- SrY2S4 (space group P2/m): PET-OMAD-S (machine-learned potential) cell volume per atom 26.2 Å^3/atom
- HfZrAg (space group No. 107): PBEsol K0 119 GPa